First-principles data

K3BrCl2F6 in C2/m
functional: LDA
remark: doubtful: it includes the strain energy of another functional's geometry
energy relative to the composition-weighted average of KClF2 and KBrF2 in their C2/m forms: 1.722 meV per atom